First-principles data

PBEsol ΔSCF on r2SCAN+rVV10 geometries run on hydroxylated monoclinic ZrO2(-111), with 4.5 bridging OH per nm², surface Zr atom (bonded to 6 O, and to F of the adsorbate; 1.6 Å below the adsorbate-free surface's top heavy atom; one of 2 alike) beside intact adsorbed HfF4, coverage 0.75 per nm² (remark: its lab check passed, but had no case like this; a bond of the surface opens; less sure for a transition metal in a compound) finished: Zr 3d5/2 core-level shift with respect to the substrate line = 0.10 eV